{"compound": "orthorhombic hafnia", "space_group": "Pca2_1", "system": "Al at an interstitial site, most stable configuration on the diffusion path", "method": "DFT-HSE06", "remark": "not checked against measurements", "lowest principal elastic dipole moment at charge +1 and E_F = E_v (positive sign: defect expands the lattice) [eV]": 9.9, "middle principal elastic dipole moment at charge +1, Fermi level at VBM (sign convention: positive expands the crystal) [eV]": 12.6, "maximum eigenvalue of the elastic dipole tensor P_ij for q = +1 and E_F = E_VBM (positive = expansive) [eV]": 23.4}
{"compound": "MgCu2-type Al2Lu", "system": "DFT-r2SCAN optimised crystal structure", "method": "LAK + Boltzmann transport with a constant mean free path", "remark": "not checked against measurements", "transverse orbital magnetoresistance Δρ/ρ at Bλ = 100 T nm (averaged over three axes) [%]": 1.5, "transverse orbital magnetoresistance Δρ/ρ at Bλ = 1000 T nm (averaged over three axes) [%]": 44, "longitudinal orbital MR ratio [ρ(B) − ρ(0)]/ρ(0) at Bℓ = 100 T nm, three-axis mean [%]": 1.1, "longitudinal orbital MR ratio [ρ(B) − ρ(0)]/ρ(0) at Bℓ = 1000 T nm, three-axis mean [%]": 28}
{"compound": "wz-ZnO:Li,Al with 8.33% Li and 8.33% Al as percentages of all cation sites", "system": "single-domain, fully relaxed Zn40Li4Al4O48 supercell, one special quasi-random structure", "method": "DFT-HSE06", "remark": "the same calculation in r2SCAN+rVV10 missed its lab check", "d33 piezoelectric coefficient [pm/V]": 10.1, "d31 piezoelectric coefficient [pm/V]": -4.8, "d15 piezoelectric coefficient [pm/V]": -9.3, "effective thin-film piezoelectric constant d33,f, clamped in plane, along c [pm/V]": 5.52}
{"compound": "an O vacancy with added F near the interface of amorphous SiO2 on amorphous InGaZnO4 (model 2)", "system": "2.3 Å into the amorphous InGaZnO4 from interface 1", "method": "DFT-r2SCAN", "remark": "one site in one model; shallow levels aren't counted", "only stable charge state within the gap of amorphous InGaZnO4 [e]": 1}
{"compound": "amorphous In-Zn-O with In:Zn = 2:1", "system": "O atom (of a hydroxyl; neighbours In at 2.18 Å (which has 5 O), In at 2.30 Å (6 O), In at 2.63 Å (6 O); H at 0.978 Å; 0.98 Å from the defect) at interstitial H (charge +1; as a hydroxyl; nearest metals Zn at 2.7 Å, In at 2.7 Å, In at 2.9 Å, Zn at 3.0 Å and In at 3.2 Å)", "method": "LAK on r2SCAN geometries", "remark": "such values missed their lab check; a learned potential made the glass", "¹⁷O quadrupole coupling constant (C_Q) [MHz]": -5.83, "η_Q": 0.08}
{"compound": "the aqueous cleavage of the Hf-N bond of Hf(OH)3-NHHf(OH)3 (a cluster model of the oxidised surface of a nitride of Hf) by H2O2 (keeping its O-O bond)", "system": "3 further explicit waters, etchant at 1 mol/L, a path on which the metal first binds the new group", "method": "ωB97M-V/SMD//B3LYP-D4", "remark": "this method missed its lab check; the metal has fewer neighbors than in many solids, so may react far more easily than its film; the metal may hold too few waters; ωB97M-V's barriers on metals are below measured ones; forms with a further bridge, which can be much lower, were left out", "electronic part (gas phase) of the Gibbs activation barrier at 25 °C [kJ/mol]": 90.2, "implicit solvation term in ΔG‡ (25 °C) [kJ/mol]": -30.0, "ΔZPE term of the free-energy barrier ΔG‡ at 25 °C [kJ/mol]": 1.6, "ΔH‡_thermal (25 °C, excl. ZPE) [kJ/mol]": -0.9, "entropic contribution (−TΔS‡) to the Gibbs free energy of activation at 25 °C [kJ/mol]": 0.7}
{"compound": "gas-phase reaction InH2Et → InH3 + C2H4", "method": "ωB97M-V//PBE0-D3(BJ)", "remark": "not checked against measurements", "enthalpy of activation at 298 K (one step) [kJ/mol]": 145.9, "single-step barrier height in Gibbs free energy at 298 K and 1 bar [kJ/mol]": 152, "single-step barrier height in Gibbs free energy at 500 K and 1 bar [kJ/mol]": 155, "single-step barrier height in Gibbs free energy at 700 K and 1 bar [kJ/mol]": 157}
{"compound": "a-MoO3 surface (4.1 OH nm⁻²) representing the native oxide of molybdenum", "system": "reaction Hf(NMe2)4 → Hf(NMe2)3* + NMe2* (Hf(NMe2)4 = tetrakis(dimethylamido)hafnium) at a full inhibitor layer of acetic acid (bound by AcOH + OH* → C2H3O2* + H2O; 4.1 per nm²), slab cell with a surface area of 1.46 nm²", "method": "HSE06-D3(BJ)//r2SCAN+rVV10", "remark": "not checked against measurements; a lower path may exist; a structure isn't fully relaxed; from a constrained structure, not a true saddle; one patch of a glass that a learned potential made; other bonds change too; the reference layer relaxed to a lower form", "saddle-point energy relative to the isolated reactants [eV]": -0.61, "increase in TS energy caused by the inhibitor, relative to the uninhibited surface, each at its best site [eV]": 0.20}
{"compound": "HI/α-quartz SiO2(0001), geminal silanol density 9.7 nm⁻²", "system": "intact molecule, surface coverage 0.70 nm^-2", "method": "ωB97M-V//r2SCAN+rVV10", "remark": "the same calculation in r2SCAN+rVV10 missed its lab check", "adsorption energy, defined as E(adsorbate/surface) − E(surface) − E(free adsorbate) [eV]": -0.25}
{"compound": "β-Si3N4", "space_group": "P63/m", "system": "P on Si's site next to P on Si's site, charge -2, C1 symmetry, local vibrational mode: the 3rd highest of 4 found about its light atoms, in a phonon gap", "method": "DFT-r2SCAN", "remark": "further local modes may be missing", "normalized kinetic energy distribution (KED) weight in the mode for a neighboring N atom 1.53 Å away from the defect's P": 0.25, "fractional contribution to the mode kinetic energy from a Si atom in the neighbourhood of the defect": 0.24, "KE(defect P)/KE(mode)": 0.14, "normalized kinetic energy distribution (KED) weight in the mode for a neighboring N atom 1.69 Å away from the defect's P": 0.04, "mode kinetic energy fraction on N at 1.70 Å from the defect P atom (higher value of 2 such neighbors)": 0.03, "proportion of the vibrational mode's kinetic energy carried by an N neighbour 1.70 Å away from the P of the defect (lesser share of 2 such neighbours)": 0.03}
{"compound": "gaseous GaBr3(thf)", "system": "name: tribromo(tetrahydrofuran)gallium", "method": "ωB97X-D3(BJ)", "E_ZPE [eV]": 3.356}
{"compound": "(0001) face of ruthenium with 25% of its hcp hollows filled by oxygen in a 2×2 superstructure", "system": "C atom (bonded to H and 2 C; one of 3 alike) of intact adsorbed pyridine, surface concentration Γ = 0.99 nm⁻²", "method": "r2SCAN+rVV10", "C–H bond length [angstrom]": 1.08, "shortest C–C bond [angstrom]": 1.38, "max. C-C bond distance [angstrom]": 1.39, "z coordinate relative to the highest non-hydrogen atom of the slab without adsorbate [angstrom]": 3.1}